DFT results

At the r²SCAN+rVV10 level, the reaction H* + H* → H2(g) (recombinative desorption) at two bonded surface atoms (Sc-H and N-H) on otherwise bare GaN(10-10) (1.32 nm² supercell) shows a Bader partial charge of the reacting scandium atom at the transition state of 1.89 e and a Bader partial charge of the reacting nitrogen atom at the transition state of -1.57 e.